Calculated properties

Q: What does LAK give for La$_2$YGa$_3$N$_6$ (C2) (remark: doubtful: it includes the strain energy of another functional's geometry)?
A: The energy of mixing from LaGaN2 and YGaN2 in the P3121 structure is 3.935 meV/atom.